Relaxed structures from a DFT study of these cases:
- bis(acetylacetonato)dioxomolybdenum adsorbed on a full inhibitor layer of acetic acid (bound by AcOH + OH* → C2H3O2* + H2O; 5.4 per nm²) on amorphous Al2O3 with 7.2 OH per nm²
- the reaction O-H* + MoO2(acac)2 → O-MoO2(acac)* + Hacac (MoO2(acac)2 = bis(acetylacetonato)dioxomolybdenum) at a full inhibitor layer of acetic acid (bound by AcOH + OH* → C2H3O2* + H2O; 5.4 per nm²) on amorphous Al2O3 with 7.2 OH per nm²
- the reaction [C2H3O2]* + MoO2(acac)2 → acac* + [C2H3O2]MoO2(acac)* (MoO2(acac)2 = bis(acetylacetonato)dioxomolybdenum) at a full inhibitor layer of acetic acid (bound by AcOH + OH* → C2H3O2* + H2O; 5.4 per nm²) on amorphous Al2O3 with 7.2 OH per nm²
- bis(acetylacetonato)dioxomolybdenum adsorbed on a full inhibitor layer of acetic acid (bound by AcOH + OH* → C2H3O2* + H2O; 5.4 per nm²), less one molecule per cell, on amorphous Al2O3 with 7.2 OH per nm²
- the reaction [C2H3O2]* + MoO2(acac)2 → acac* + [C2H3O2]MoO2(acac)* (MoO2(acac)2 = bis(acetylacetonato)dioxomolybdenum) at a full inhibitor layer of acetic acid (bound by AcOH + OH* → C2H3O2* + H2O; 5.4 per nm²), less one molecule per cell, on amorphous Al2O3 with 7.2 OH per nm²
- the reaction O-H* + MoO2(acac)2 → O-MoO2(acac)* + Hacac (MoO2(acac)2 = bis(acetylacetonato)dioxomolybdenum) at a full inhibitor layer of acetic acid (bound by AcOH + OH* → C2H3O2* + H2O; 5.4 per nm²), less one molecule per cell, on amorphous Al2O3 with 7.2 OH per nm²

They can include metastable forms and reference structures, such as a clean host or a free molecule. Learned potentials proposed many of the starting structures, and made any amorphous part.

A slab (Al36C17H32MoO71), relaxed in r2SCAN+rVV10 with the first 52 atoms held:
157
Lattice="10.3634 0 0 -0.0736 10.699 0 0 0 32.5" pbc="T T F"
H 0.559 4.656 6
H 9.607 0.713 6.199
H 5.632 10.403 6.731
O 0.467 5.129 6.829
O 9.748 10.666 6.761
H 9.216 6.821 7.071
O 5.081 10.394 7.52
H 5.85 3.325 7.611
H 1.074 0.032 7.696
O 8.667 6.339 7.703
O 9.895 2.857 7.856
O 7.309 9.059 7.923
O 7.394 1.112 8.008
O 5.21 2.731 8.013
O 2.407 3.369 8.13
Al 9.449 4.684 8.081
Al 1.776 5.05 8.104
O 2.843 6.349 8.106
Al 8.641 10.293 8.097
O 1.708 0.529 8.281
Al 1.059 2.227 8.485
Al 5.694 1.061 8.626
O 7.882 4.029 8.639
O 9.609 8.793 8.656
Al 8.473 2.212 8.85
Al 5.698 9.097 8.78
Al 8.071 7.672 8.858
O 3.776 9.044 9.201
Al 3.864 3.176 9.336
O 0.419 4.942 9.326
O 9.387 0.712 9.424
Al 3.141 7.388 9.432
O 4.031 1.361 9.509
O 6.329 7.542 9.528
Al 2.936 10.63 9.5
O 5.972 10.427 9.972
Al 6.879 4.149 10.114
O 0.801 2.328 10.245
O 5.134 4.168 10.174
Al 10.305 8.272 10.16
O 1.593 7.613 10.329
O 9.011 7.104 10.36
O 7.605 2.534 10.503
O 2.728 4.054 10.619
Al 0.226 0.58 10.739
O 4.096 6.629 10.674
Al 0.954 4.024 10.781
O 1.936 10.629 10.955
O 7.274 5.504 11.122
Al 5.875 6.843 11.183
O 9.971 9.604 11.252
Al 4.009 4.947 11.604
Al 5.892 10.162 11.631
Al 8.874 5.892 11.662
O 10.021 4.536 11.91
Al 8.079 1.904 12.095
Al 2.115 7.37 12.123
O 6.43 8.503 12.085
O 9.74 1.287 12.239
O 6.918 0.645 12.538
O 2.459 5.68 12.528
O 5.31 5.872 12.577
O 4.47 10.645 12.603
Al 2.584 10.444 12.717
O 0.447 7.59 12.792
O 4.388 3.605 12.893
Al 10.074 9.212 12.925
O 2.984 8.613 13.077
O 7.712 3.265 13.177
O 2.319 1.485 13.305
O 8.604 5.996 13.448
O 0.879 10.275 13.585
Al 0.426 1.296 13.743
Al 6.025 3.509 13.671
Al 9.435 4.34 13.83
Al 6.978 8.585 13.816
O 8.753 8.558 13.913
Al 5.659 0.449 13.956
Al 3.54 2.481 14.085
Al 2.172 5.34 14.242
Al 9.875 6.992 14.234
O 0.088 2.945 14.28
Al 5.109 6.134 14.262
O 5.332 2.055 14.492
O 0.468 5.508 14.508
O 5.556 7.807 14.478
O 3.454 6.43 14.811
O 6.8 10.121 14.756
O 6.027 4.79 14.915
Al 3.736 8.273 14.897
O 2.699 3.803 14.972
O 9.483 0.95 15.23
O 4.107 10.206 15.164
O 8.665 4.133 15.613
O 2.072 8.564 15.637
H 2.054 3.508 15.668
O 3.25 1.414 15.809
O 0.073 7.676 15.818
Al 8.151 10.585 15.815
Al 9.698 2.651 15.942
C 3.636 0.275 16.092
Al 7.208 4.861 16.231
C 1.238 7.863 16.275
O 4.516 7.866 16.723
O 0.879 2.999 16.819
O 6.998 6.512 16.842
O 8.489 9.156 16.799
O 7.32 0.853 17.058
H 2.488 6.594 17.381
O 6.43 3.814 17.479
C 3.513 10.502 17.499
O 8.848 2.369 17.601
C 1.619 7.23 17.559
H 3.142 9.486 17.562
H 3.792 2.607 17.669
O 4.718 5.225 17.745
C 7.93 1.575 17.913
C 5.231 4.098 17.871
Mo 5.683 7.294 17.897
C 9.223 9.275 17.871
H 4.545 10.474 17.868
H 0.819 6.62 17.954
H 2.981 0.477 18.095
C 1.163 3.301 18.078
O 9.885 10.285 18.103
H 1.931 7.988 18.279
O 1.625 4.384 18.384
H 8.973 7.189 18.354
C 4.435 2.991 18.466
O 6.322 8.737 18.499
H 0.668 1.273 18.712
H 5.071 2.181 18.811
C 9.185 8.135 18.845
C 0.959 2.234 19.122
H 3.792 3.379 19.251
C 7.561 1.441 19.352
O 4.227 7.223 19.36
H 10.115 8.099 19.407
H 6.763 0.714 19.483
O 6.708 6.179 19.46
H 8.367 8.33 19.539
H 1.876 2.149 19.707
H 7.283 2.414 19.754
H 0.181 2.579 19.806
H 8.453 1.096 19.879
H 2.004 5.858 20.18
C 4.005 6.454 20.358
C 6.299 5.61 20.512
H 8.085 4.456 20.659
C 2.602 6.468 20.868
H 2.205 7.483 20.853
C 4.969 5.643 20.95
C 7.346 4.904 21.323
H 4.693 5.074 21.826
H 7.868 5.645 21.935
H 2.528 6.048 21.87
H 6.919 4.154 21.987

A slab (Al36C12H26O67), relaxed in r2SCAN+rVV10 with the first 52 atoms held:
141
Lattice="10.3634 0 0 -0.0736 10.699 0 0 0 27.5" pbc="T T F"
H 0.559 4.656 6
H 9.607 0.713 6.199
H 5.632 10.403 6.731
O 0.467 5.129 6.829
O 9.748 10.666 6.761
H 9.216 6.821 7.071
O 5.081 10.394 7.52
H 5.85 3.325 7.611
H 1.074 0.032 7.696
O 8.667 6.339 7.703
O 9.895 2.857 7.856
O 7.309 9.059 7.923
O 7.394 1.112 8.008
O 5.21 2.731 8.013
O 2.407 3.369 8.13
Al 9.449 4.684 8.081
Al 1.776 5.05 8.104
O 2.843 6.349 8.106
Al 8.641 10.293 8.097
O 1.708 0.529 8.281
Al 1.059 2.227 8.485
Al 5.694 1.061 8.626
O 7.882 4.029 8.639
O 9.609 8.793 8.656
Al 8.473 2.212 8.85
Al 5.698 9.097 8.78
Al 8.071 7.672 8.858
O 3.776 9.044 9.201
Al 3.864 3.176 9.336
O 0.419 4.942 9.326
O 9.387 0.712 9.424
Al 3.141 7.388 9.432
O 4.031 1.361 9.509
O 6.329 7.542 9.528
Al 2.936 10.63 9.5
O 5.972 10.427 9.972
Al 6.879 4.149 10.114
O 0.801 2.328 10.245
O 5.134 4.168 10.174
Al 10.305 8.272 10.16
O 1.593 7.613 10.329
O 9.011 7.104 10.36
O 7.605 2.534 10.503
O 2.728 4.054 10.619
Al 0.226 0.58 10.739
O 4.096 6.629 10.674
Al 0.954 4.024 10.781
O 1.936 10.629 10.955
O 7.274 5.504 11.122
Al 5.875 6.843 11.183
O 9.971 9.604 11.252
Al 4.009 4.947 11.604
Al 5.894 10.156 11.625
Al 8.892 5.902 11.667
O 10.044 4.53 11.911
Al 8.08 1.902 12.085
Al 2.011 7.334 12.121
O 6.401 8.499 12.111
O 9.745 1.291 12.235
O 6.915 0.646 12.519
O 2.448 5.676 12.563
O 5.282 5.94 12.631
O 4.465 10.633 12.582
Al 2.579 10.492 12.681
O 0.349 7.513 12.766
O 4.447 3.614 12.856
Al 10.08 9.16 12.934
O 2.9 8.628 13.034
O 7.724 3.263 13.154
O 2.356 1.506 13.314
O 8.598 5.937 13.411
O 0.892 10.274 13.55
Al 0.46 1.294 13.715
Al 6.066 3.573 13.687
Al 9.48 4.315 13.785
Al 6.941 8.606 13.835
Al 5.666 0.495 13.923
O 8.716 8.588 13.928
Al 3.575 2.531 14.078
O 0.144 2.927 14.254
Al 2.14 5.394 14.289
Al 5.075 6.185 14.336
Al 9.694 6.965 14.421
O 5.365 2.099 14.482
O 0.442 5.54 14.616
O 5.485 7.89 14.577
Al 3.67 8.381 14.666
O 6.794 10.156 14.738
O 3.406 6.548 14.844
O 6.103 4.884 14.941
O 2.87 3.914 14.963
O 4.15 10.277 15.09
O 9.51 0.913 15.256
O 0.446 8.079 15.442
O 8.695 4.031 15.509
Al 8.121 10.611 15.809
O 3.326 1.46 15.851
Al 9.706 2.617 15.903
O 8.43 6.699 15.863
H 2.757 3.86 15.965
Al 7.51 5.179 16.006
O 2.486 8.641 16.04
C 3.772 0.337 16.081
C 1.367 8.089 16.284
H 8.242 7.527 16.351
O 0.829 2.868 16.862
O 8.367 9.174 16.864
O 7.201 0.887 16.983
O 5.676 6.638 17.171
O 8.719 2.41 17.532
O 2.483 4.161 17.521
C 3.848 10.568 17.49
C 1.189 7.468 17.63
H 4.244 9.56 17.557
C 1.351 3.686 17.701
O 6.934 4.893 17.691
H 0.27 6.888 17.665
C 7.679 1.77 17.778
H 2.049 6.829 17.838
C 5.954 5.725 17.95
H 4.606 0.57 17.97
H 2.886 10.64 17.998
C 8.711 9.306 18.139
H 1.159 8.258 18.386
H 9.964 4.483 18.626
H 8.517 7.2 18.571
O 9.299 10.281 18.565
H 5.936 2.411 18.781
C 0.553 4.042 18.927
H 4.32 4.853 18.933
C 6.925 2.026 19.04
C 8.262 8.165 19.011
H 7.171 8.197 19.074
C 5.178 5.477 19.205
H 0.304 3.13 19.471
H 6.796 1.086 19.577
H 1.108 4.73 19.561
H 4.79 6.416 19.595
H 7.444 2.755 19.653
H 5.774 4.959 19.953
H 8.693 8.256 20.004

A slab (Al36C22H40MoO73), relaxed in r2SCAN+rVV10 with the first 52 atoms held:
172
Lattice="10.3634 0 0 -0.0736 10.699 0 0 0 32.5" pbc="T T F"
H 0.559 4.656 6
H 9.607 0.713 6.199
H 5.632 10.403 6.731
O 0.467 5.129 6.829
O 9.748 10.666 6.761
H 9.216 6.821 7.071
O 5.081 10.394 7.52
H 5.85 3.325 7.611
H 1.074 0.032 7.696
O 8.667 6.339 7.703
O 9.895 2.857 7.856
O 7.309 9.059 7.923
O 7.394 1.112 8.008
O 5.21 2.731 8.013
O 2.407 3.369 8.13
Al 9.449 4.684 8.081
Al 1.776 5.05 8.104
O 2.843 6.349 8.106
Al 8.641 10.293 8.097
O 1.708 0.529 8.281
Al 1.059 2.227 8.485
Al 5.694 1.061 8.626
O 7.882 4.029 8.639
O 9.609 8.793 8.656
Al 8.473 2.212 8.85
Al 5.698 9.097 8.78
Al 8.071 7.672 8.858
O 3.776 9.044 9.201
Al 3.864 3.176 9.336
O 0.419 4.942 9.326
O 9.387 0.712 9.424
Al 3.141 7.388 9.432
O 4.031 1.361 9.509
O 6.329 7.542 9.528
Al 2.936 10.63 9.5
O 5.972 10.427 9.972
Al 6.879 4.149 10.114
O 0.801 2.328 10.245
O 5.134 4.168 10.174
Al 10.305 8.272 10.16
O 1.593 7.613 10.329
O 9.011 7.104 10.36
O 7.605 2.534 10.503
O 2.728 4.054 10.619
Al 0.226 0.58 10.739
O 4.096 6.629 10.674
Al 0.954 4.024 10.781
O 1.936 10.629 10.955
O 7.274 5.504 11.122
Al 5.875 6.843 11.183
O 9.971 9.604 11.252
Al 4.009 4.947 11.604
Al 5.902 10.142 11.634
Al 8.9 5.895 11.68
O 10.007 4.469 11.899
Al 8.068 1.866 12.08
Al 1.979 7.256 12.119
O 9.752 1.304 12.202
O 6.411 8.514 12.153
O 6.913 0.611 12.573
O 2.443 5.635 12.626
O 5.285 5.952 12.627
O 4.454 10.597 12.585
O 4.567 3.607 12.717
O 0.293 7.462 12.688
Al 2.588 10.405 12.657
Al 10.069 9.125 12.943
O 2.858 8.58 13.026
O 2.354 1.497 13.119
O 7.761 3.193 13.203
O 8.516 5.873 13.412
Al 0.576 1.352 13.538
O 0.857 10.297 13.586
Al 3.596 2.548 13.72
Al 6.106 3.522 13.699
Al 9.373 4.237 13.823
O 8.723 8.522 13.925
Al 6.973 8.66 13.904
Al 5.62 0.429 13.988
Al 5.178 6.151 14.341
O 5.214 2.059 14.39
O -0.011 2.748 14.365
Al 2.11 5.389 14.44
Al 9.64 6.874 14.397
O 0.344 5.404 14.476
O 5.534 7.873 14.609
Al 3.7 8.298 14.626
O 2.74 3.714 14.726
O 3.504 6.482 14.802
O 6.157 4.797 14.927
O 6.757 10.177 14.89
O 4.076 10.203 15.061
O 0.595 7.902 15.261
H 2.137 3.342 15.413
O 8.592 4.016 15.704
O 9.147 1.016 15.897
O 2.966 1.169 15.931
O 8.502 6.646 15.933
C 3.645 0.174 16.113
Al 9.663 2.667 16.078
O 2.553 8.503 16.054
H 4.676 3.049 16.222
Al 7.408 5.238 16.246
C 1.351 8.144 16.223
Al 7.772 0.103 16.315
H 8.339 7.507 16.376
O 1.892 5.447 16.529
O 6.403 1.306 16.715
O 0.978 3.434 16.659
O 5.898 6.141 16.925
O 8.391 9.1 16.899
C 1.214 4.606 17.141
H 0.284 0.305 17.322
C 4.907 3.057 17.274
C 6.112 2.212 17.549
H 4.737 9.678 17.501
C 3.917 10.391 17.491
H 5.033 4.076 17.627
C 0.841 8.082 17.615
H 3.434 6.414 17.683
H 0.064 7.33 17.677
H 1.595 1.324 17.841
H 4.054 2.613 17.791
C 5.479 7.039 17.761
H 0.387 9.042 17.836
H 3.039 9.908 17.916
O 6.056 8.093 18.005
H 4.231 0.547 18.122
O 9.469 2.495 18.085
C 8.179 9.358 18.141
C 0.73 0.761 18.211
O 7.558 4.787 18.167
H 1.648 7.891 18.317
H 9.983 5.253 18.35
C 4.168 6.72 18.429
O 7.756 10.513 18.387
C 0.663 4.956 18.485
O 6.769 2.392 18.611
C 10.133 1.726 18.807
H 1.074 0.025 18.935
H 1.221 5.778 18.925
H 8.571 7.371 18.856
H 3.822 7.586 18.992
H 0.658 4.101 19.145
H 4.319 5.886 19.116
C 8.477 8.386 19.234
H 2.736 3.5 19.259
H 9.402 8.68 19.738
Mo 7.246 4.144 19.78
O 5.194 3.997 20.04
H 7.662 8.414 19.954
C 10.123 1.805 20.245
C 2.977 3.333 20.31
C 4.433 3.048 20.432
O 9.066 3.891 20.409
H 2.362 2.525 20.697
O 7.013 5.566 20.657
H 0.294 1.031 20.78
H 2.742 4.262 20.833
C 4.883 1.833 20.936
H 7.17 10.567 20.877
C 9.659 2.858 20.969
H 4.163 1.057 21.15
O 7.106 2.544 21.163
C 6.223 1.627 21.258
C 6.713 0.305 21.732
H 5.836 10.335 22.029
C 9.881 2.99 22.437
H 7.434 0.43 22.541
H 0.13 3.875 22.63
H 0.009 2.115 22.857
H 8.921 3.15 22.931

A slab (Al36C22H40MoO73), relaxed in r2SCAN+rVV10 with the first 52 atoms held:
172
Lattice="10.3634 0 0 -0.0736 10.699 0 0 0 32.5" pbc="T T F"
H 0.559 4.656 6
H 9.607 0.713 6.199
H 5.632 10.403 6.731
O 0.467 5.129 6.829
O 9.748 10.666 6.761
H 9.216 6.821 7.071
O 5.081 10.394 7.52
H 5.85 3.325 7.611
H 1.074 0.032 7.696
O 8.667 6.339 7.703
O 9.895 2.857 7.856
O 7.309 9.059 7.923
O 7.394 1.112 8.008
O 5.21 2.731 8.013
O 2.407 3.369 8.13
Al 9.449 4.684 8.081
Al 1.776 5.05 8.104
O 2.843 6.349 8.106
Al 8.641 10.293 8.097
O 1.708 0.529 8.281
Al 1.059 2.227 8.485
Al 5.694 1.061 8.626
O 7.882 4.029 8.639
O 9.609 8.793 8.656
Al 8.473 2.212 8.85
Al 5.698 9.097 8.78
Al 8.071 7.672 8.858
O 3.776 9.044 9.201
Al 3.864 3.176 9.336
O 0.419 4.942 9.326
O 9.387 0.712 9.424
Al 3.141 7.388 9.432
O 4.031 1.361 9.509
O 6.329 7.542 9.528
Al 2.936 10.63 9.5
O 5.972 10.427 9.972
Al 6.879 4.149 10.114
O 0.801 2.328 10.245
O 5.134 4.168 10.174
Al 10.305 8.272 10.16
O 1.593 7.613 10.329
O 9.011 7.104 10.36
O 7.605 2.534 10.503
O 2.728 4.054 10.619
Al 0.226 0.58 10.739
O 4.096 6.629 10.674
Al 0.954 4.024 10.781
O 1.936 10.629 10.955
O 7.274 5.504 11.122
Al 5.875 6.843 11.183
O 9.971 9.604 11.252
Al 4.009 4.947 11.604
Al 5.912 10.154 11.629
Al 8.893 5.884 11.668
O 10.017 4.474 11.907
Al 8.085 1.905 12.086
Al 2.008 7.292 12.129
O 6.413 8.507 12.106
O 9.768 1.328 12.206
O 6.942 0.633 12.534
O 2.442 5.66 12.623
O 5.296 5.934 12.624
O 4.487 10.632 12.608
O 0.34 7.514 12.739
Al 2.613 10.46 12.652
O 4.502 3.614 12.827
Al 10.094 9.175 12.944
O 2.878 8.636 13.024
O 2.394 1.539 13.144
O 7.752 3.251 13.184
O 8.528 5.899 13.397
Al 0.614 1.398 13.532
O 0.878 10.34 13.589
Al 6.093 3.595 13.697
Al 9.414 4.252 13.823
Al 6.97 8.631 13.841
O 8.726 8.567 13.874
Al 5.702 0.486 13.954
Al 3.616 2.523 13.966
Al 5.1 6.212 14.324
O -0.006 2.752 14.395
Al 2.089 5.43 14.446
Al 9.657 6.939 14.353
O 5.373 2.101 14.466
O 0.335 5.458 14.486
O 5.49 7.924 14.532
Al 3.677 8.357 14.655
O 2.703 3.788 14.807
O 3.443 6.549 14.799
O 6.805 10.156 14.791
O 6.099 4.898 14.956
O 4.121 10.273 15.131
O 0.459 7.973 15.391
H 2.114 3.445 15.516
O 8.619 4.031 15.625
O 3.21 1.471 15.702
O 8.397 6.767 15.797
C 3.619 0.35 16.026
O 9.162 0.994 15.951
Al 7.49 5.261 16.025
O 2.479 8.596 16.004
Al 9.632 2.669 16.133
Al 7.784 10.634 16.205
C 1.296 8.245 16.273
H 8.276 7.565 16.36
H 6.05 2.862 16.603
O 1.819 5.479 16.635
O 0.867 3.471 16.774
O 5.316 6.783 17.051
O 8.157 9.085 17.087
O 6.508 0.527 17.179
C 1.18 4.631 17.271
C 3.421 10.632 17.455
C 5.787 2.724 17.645
H 2.379 10.39 17.649
O 6.916 5.385 17.711
C 0.902 8.242 17.713
H 4.05 9.778 17.693
H 0.452 0.914 17.849
H 4.721 2.922 17.778
C 5.841 6.109 17.929
H 0.113 7.513 17.871
O 9.002 2.692 18.049
H 0.511 9.23 17.974
H 3.733 0.789 18.084
C 6.104 1.342 18.077
H 6.33 3.415 18.28
H 1.768 8.02 18.332
C 8.348 9.187 18.393
H 8.31 7.016 18.568
C 0.787 4.918 18.693
C 0.485 1.378 18.833
H 10.061 4.945 18.778
H 1.384 1.998 18.903
O 8.581 10.25 18.941
C 9.619 2.223 19.036
H 1.214 5.861 19.02
O 5.925 0.953 19.248
C 8.236 7.912 19.177
H 1.142 4.121 19.347
H 4.543 5.221 19.336
C 5.28 6.029 19.317
H 0.54 0.609 19.604
H 4.776 6.962 19.565
H 7.255 7.917 19.659
H 6.048 5.78 20.048
H 8.989 7.903 19.965
O 4.205 3.025 20.114
H 2.686 9.28 20.183
C 9.332 2.541 20.403
O 7.026 3.1 20.488
Mo 5.355 2.178 21.041
C 8.213 3.002 21.047
H 10.172 2.359 21.064
O 4.153 0.553 21.232
C 3.069 9.15 21.199
H 3.262 8.095 21.383
C 4.298 9.988 21.353
H 8.726 9.782 21.51
C 5.529 9.413 21.617
H 5.579 8.338 21.718
O 6.792 0.729 21.769
H 2.299 9.512 21.882
C 6.692 10.171 21.851
H 7.886 8.431 22.327
C 7.972 9.514 22.254
C 8.29 3.394 22.488
O 5.182 2.784 22.614
H 7.788 4.355 22.622
H 9.32 3.467 22.83
H 7.75 2.673 23.104
H 8.292 9.923 23.214

A slab (Al36C12H26O67), relaxed in r2SCAN+rVV10 with the first 52 atoms held:
141
Lattice="10.3634 0 0 -0.0736 10.699 0 0 0 27.5" pbc="T T F"
H 0.559 4.656 6
H 9.607 0.713 6.199
H 5.632 10.403 6.731
O 0.467 5.129 6.829
O 9.748 10.666 6.761
H 9.216 6.821 7.071
O 5.081 10.394 7.52
H 5.85 3.325 7.611
H 1.074 0.032 7.696
O 8.667 6.339 7.703
O 9.895 2.857 7.856
O 7.309 9.059 7.923
O 7.394 1.112 8.008
O 5.21 2.731 8.013
O 2.407 3.369 8.13
Al 9.449 4.684 8.081
Al 1.776 5.05 8.104
O 2.843 6.349 8.106
Al 8.641 10.293 8.097
O 1.708 0.529 8.281
Al 1.059 2.227 8.485
Al 5.694 1.061 8.626
O 7.882 4.029 8.639
O 9.609 8.793 8.656
Al 8.473 2.212 8.85
Al 5.698 9.097 8.78
Al 8.071 7.672 8.858
O 3.776 9.044 9.201
Al 3.864 3.176 9.336
O 0.419 4.942 9.326
O 9.387 0.712 9.424
Al 3.141 7.388 9.432
O 4.031 1.361 9.509
O 6.329 7.542 9.528
Al 2.936 10.63 9.5
O 5.972 10.427 9.972
Al 6.879 4.149 10.114
O 0.801 2.328 10.245
O 5.134 4.168 10.174
Al 10.305 8.272 10.16
O 1.593 7.613 10.329
O 9.011 7.104 10.36
O 7.605 2.534 10.503
O 2.728 4.054 10.619
Al 0.226 0.58 10.739
O 4.096 6.629 10.674
Al 0.954 4.024 10.781
O 1.936 10.629 10.955
O 7.274 5.504 11.122
Al 5.875 6.843 11.183
O 9.971 9.604 11.252
Al 4.009 4.947 11.604
Al 5.895 10.163 11.63
Al 8.892 5.899 11.675
O 10.05 4.527 11.926
Al 8.081 1.9 12.088
Al 2.003 7.338 12.118
O 6.397 8.507 12.118
O 9.753 1.307 12.213
O 6.916 0.643 12.54
O 2.428 5.677 12.548
O 5.28 5.945 12.63
O 4.467 10.633 12.597
Al 2.586 10.483 12.667
O 0.339 7.514 12.777
O 4.435 3.627 12.872
Al 10.08 9.167 12.938
O 2.914 8.615 13.022
O 7.719 3.243 13.178
O 2.348 1.518 13.266
O 8.588 5.923 13.425
O 0.935 10.256 13.507
Al 0.481 1.279 13.681
Al 6.056 3.562 13.698
Al 9.504 4.324 13.817
Al 6.92 8.627 13.849
Al 5.647 0.498 13.947
O 8.697 8.607 13.929
Al 3.548 2.534 14.069
O 0.134 2.909 14.3
Al 2.119 5.402 14.269
Al 5.074 6.189 14.338
Al 9.664 6.978 14.428
O 5.335 2.101 14.497
O 0.42 5.549 14.62
O 5.468 7.901 14.579
Al 3.653 8.37 14.67
O 3.398 6.53 14.825
O 6.771 10.177 14.786
O 2.77 3.892 14.936
O 6.094 4.879 14.933
O 9.587 0.785 15.021
O 4.102 10.277 15.123
O 0.37 8.087 15.483
O 8.662 3.982 15.572
Al 8.197 10.606 15.735
O 3.224 1.468 15.791
Al 9.534 2.452 15.798
H 2.401 3.736 15.86
O 8.367 6.705 15.854
Al 7.485 5.161 16.01
O 2.441 8.584 16.014
C 3.638 0.339 16.067
C 1.337 8.017 16.275
H 8.182 7.51 16.372
O 8.016 1.455 16.724
O 8.331 9.255 16.883
O 5.45 6.583 17.124
O 0.201 2.447 17.24
O 2.004 3.768 17.383
C 3.525 10.58 17.485
H 2.027 6.529 17.598
C 1.23 7.276 17.566
H 4.035 9.634 17.632
O 6.844 4.944 17.668
H 0.263 6.789 17.662
H 2.482 10.505 17.798
C 7.405 1.412 17.925
C 1.211 2.951 17.86
C 5.769 5.67 17.881
O 6.506 0.625 18.118
H 4.081 0.656 18.08
C 8.905 9.328 18.079
H 1.394 7.974 18.39
O 9.757 10.15 18.354
H 8.253 3.277 18.58
H 8.342 7.318 18.618
H 4.179 4.572 18.698
C 7.979 2.304 18.975
C 4.935 5.277 19.061
C 8.369 8.319 19.055
H 8.884 1.81 19.335
C 1.366 2.478 19.281
H 7.335 8.593 19.279
H 1.075 1.431 19.362
H 4.414 6.145 19.46
H 2.384 2.636 19.629
H 7.268 2.407 19.79
H 5.529 4.786 19.83
H 0.689 3.058 19.914
H 8.959 8.318 19.967
